Computed values

With r²SCAN+rVV10, we obtain for an unsupported (001) nanosheet comprising 6 cationic layers of orthorhombic Pca21-Hf0.5Zr0.5O2 (polar axis c, Hf and Zr in alternate planes, with 1 × (O replaced by NH) on each face per 26 Å² cell, faces named by its polarization as cut) (remark: not checked against measurements; the film left that phase as it relaxed, and what it became depends on the search) a mean bond distance to the cations for 2-coordinate NH on the negatively polarised face of 2.12 Å, an average Bader charge q_B of NH bridging 2 cations on the negatively polarised face of -1.17 e, a mean M–(μ_2-O) bond distance on the face with negative bound charge of 2.03 Å, an average Bader charge of O bonded to 2 cations at the negative polar face of -1.29 e, a mean M–(μ_3-O) bond distance on the face with negative bound charge of 2.05 Å and an average Bader charge of O bonded to 3 cations at the negative polar face of -1.28 e.
With r²SCAN+rVV10, we obtain for a vacuum-separated ZrO2 (110) slab containing 6 cation planes and constructed from the tetragonal structure (space group P42/nmc) (indices for (a, b, c) = (3.6, 3.6, 5.2) Å, substitutional NH on O sites, 1 per 26 Å² on each side) (remark: not checked against measurements; it may have no barrier to the lower form; only metastable) a ⟨d_M–NH⟩ for surface μ_2-NH of 2.15 Å, a mean QTAIM charge of surface NH with 2 nearest-neighbour cations of -1.17 e, an average bond length of 2-fold coordinated surface O of 2.03 Å, a mean net Bader charge of surface O coordinated to 2 metal atoms of -1.27 e, an average bond length of 4-fold coordinated surface O of 2.24 Å and a mean net Bader charge of surface O coordinated to 4 metal atoms of -1.35 e.